compound  symmetry  case  theory  remark  result
GaAlO3  Pm-3m  -  WC  -  electronic DOS in a window of about ±0.2 eV centered on the Fermi energy 0.457 states/eV per atom
tetragonal Al5 As1 P4  I-4, #82  uniaxially strained by +2.4% along [001]  DFT-PBEsol  -  strain-induced change in total energy 3.090 meV/atom; uniaxial stress (tension positive) 2.043 GPa
trigonal Ca3 Co1 Ge5 O14  P321, #150  -  PBE+U  -  magnetization M 0.13 Bohr magnetons per atom
orthorhombic Cl2 Cu3 P2 Ta1  Fmm2, #42  at p = 3 GPa  PET-OMAD-S (machine-learned potential)  -  volume 18.0 Å3/atom
La2ZrTiO7  Cmc21  -1% uniaxial strain along [100]  DFT-PBEsol  -  computed VBM–CBM gap 3.13 eV
Pt2Ni2GeSi3  Pm  +1.6% biaxial strain in the (100) plane, other dimensions held  DFT-PBEsol  -  electronic DOS in a window of about ±0.2 eV centered on the Fermi energy 0.358 states/eV per atom; mean in-plane stress σ_∥ (positive = tensile) 5.580 GPa
TiCoBi  F-43m  on the lattice of ZrCoBi  PET-OMat-S (machine-learned potential)  without LO-TO splitting  highest optical phonon frequency at Γ 184 1/cm
Sn4S2SeTe  Pm  -  HSE06@PBE  -  computed E_g (direct) 0.994 eV
monoclinic Al2 As1 Ga2 Sb3  Cm, #8  -  SevenNet-0 (machine-learned potential)  -  E_form -0.22 eV/atom
rhombohedral B2 O6 Zn1 Zr1  R-3, #148  -  MACE-MPA-0 (machine-learned potential)  -  E_form -2.64 eV/atom
AlB3N2P2  Amm2  -  GFN1-xTB (tight binding)  doubtful: it relaxed to a cell whose proportions differ from the given one's by over 8%; without LO-TO splitting  highest optical phonon frequency at Γ 835 1/cm
cubic Mo1 Na1 S3  Pm-3m, #221  -  DFT (LDA)  -  volume 20.2 Å3/atom
monoclinic Mn5 Se8  C2/m, #12  -  DFT-PBE  -  magnetization M 0.14 Bohr magnetons per atom
tetragonal Cd1 K1 Sb1  P4/nmm, #129  (001) plane strained biaxially by +1%  WC  without LO-TO splitting  highest optical phonon frequency at Γ 149 1/cm
monoclinic C1 Cr1 N1 Ti1  Cm, #8  (001) plane strained biaxially by +3.6%  SCAN  -  magnetization M 0.00 Bohr magnetons per atom
Ca2ZrTiO6  P4mm  -  SevenNet-0 (machine-learned potential)  doubtful: it relaxed to a cell whose proportions differ from the given one's by over 8%  elastic tensor component C11 181.1 GPa; elastic tensor component C12 46.11 GPa; elastic tensor component C13 59.31 GPa; elastic tensor component C33 48.04 GPa; elastic tensor component C44 -29.91 GPa
trigonal Bi1 Cd1 Ge1 N1  P3m1, #156  -  PET-OMat-S (machine-learned potential)  -  volume 24.3 Å3/atom
monoclinic Ag1 Cu4 Ni1 Sn2  Pm, #6  (010) plane strained biaxially by +1.6%  MACE-MPA-0 (machine-learned potential)  -  volume 15.2 Å3/atom
hexagonal C2 Sn1 Ti3  P63/mmc, #194  keeping the Ti3C2Ge lattice  DFT-PBE  -  electronic DOS in a window of about ±0.4 eV centered on the Fermi energy 0.306 states/eV per atom
2H-copper scandium oxide  -  -3% biaxial (0001) strain at constant perpendicular cell length  DFT-PBE  doubtful  directionally averaged hole effective mass (harmonic mean) 1.746 m0
YPtBi  F-43m  -1.5% biaxial strain in the (111) plane  DFT-PBEsol  -  volume 24.1 Å3/atom
trigonal Ga1 In1 P1 Sb1  P3m1, #156  -  DFT-PBE  -  bulk modulus B 51 GPa
β′-AgZn  Pm-3m  -  PBEsol+SOC  -  electronic DOS in a window of about ±0.2 eV centered on the Fermi energy 0.249 states/eV per atom; average v_F 13.93 10⁵ m/s
trigonal N3 Ti1 Zr2  P-3m1, #164  -  DFT-PBEsol  -  volume 11.0 Å3/atom